Computed values

| Crystal | Space group | System | Method | Volume [Å³ per atom] |
|---|---|---|---|---|
| Ba3Sc2Cu2O5S2 | I4/mmm, no. 139 | +0.5% biaxial strain in the (110) plane | PBEsol | 16 |